Computed values

Compound  System  Functional  Remark  Core-level Hf 4f7/2 binding-energy shift (relative to the substrate's own line) [eV]
hydroxylated monoclinic HfO₂(-111) surface (2.3 terminal OH/nm², 2.3 bridging OH/nm²)  surface Hf atom (bonded to 6 O, and to O of the adsorbate; 1.8 Å below the adsorbate-free surface's top heavy atom) beside intact adsorbed tBuOH, surface concentration Γ = 0.76 nm⁻²  HSE06 ΔSCF on r2SCAN+rVV10 geometries  its lab check passed, but had no case like this; less sure for a transition metal in a compound  0.27